HfZrPd$_4$Zn$_2$ (space group #123) by r2SCAN => hafnium 5d occupation number per atom 3.0, occupied Hf 5d band center relative to the Fermi level -3.00 eV, zirconium 4d occupation number per atom 3.0, occupied Zr 4d band center relative to the Fermi level -2.83 eV, palladium 4d occupation number per atom 9.3, occupied Pd 4d band center relative to the Fermi level -3.71 eV
Sr2GeSi2 (space group C2/m) by r2SCAN => ε″ (interband, 0.5 eV) 23, ε″ (interband, 0.75 eV) 22, ε″ (interband, 1 eV) 22, ε″ (interband, 1.25 eV) 15, ε″ (interband, 1.5 eV) 15, ε″ (interband, 2 eV) 10